Calculated properties

TiN(111), with a full layer of O in the places of the next N, and H on one O in three, reaction OH* + H2 → H* + H2O, 0.93 nm² cell; r²SCAN+rVV10 (remark: not checked against measurements); ΔE_rxn (separated reactants → adsorbed products) 1.01 eV; overall reaction energy, separated reactants to separated products 1.66 eV; energy cost of desorbing the volatile by-product 0.65 eV